1. BiIn₂Te₄ (bismuth indium telluride) (space group I4/m), (111) face: r²SCAN+rVV10 γ_surf 0.3 J/m²
2. SnPd₄ScLuGe (space group P4/mmm): r²SCAN net magnetization 0.0 μ_B/atom
3. CsGeSe₂ (space group C2/m): HSE06 computed smallest direct gap 2.25 eV, computed band gap in the presence of spin-orbit coupling 2.07 eV
4. B3 BeSe, temperature: 300: Boltzmann equation in r²SCAN+rVV10 r²SCAN+rVV10 κl,avg at T = 300 K 105.3 W/m·K, r2SCAN BTE phonon thermal conductivity κph in the direction of poorest heat conduction at 300 K 105.32 W/m·K, r2SCAN Boltzmann-transport lattice thermal conductivity anisotropy (highest/lowest direction) at 300 K 1.00, r2SCAN Boltzmann-equation mean phonon linewidth relative to frequency at 300 K 0.18 %, off-diagonal fraction κOD/κL at 300 K (BTE, r2SCAN) 0.35 %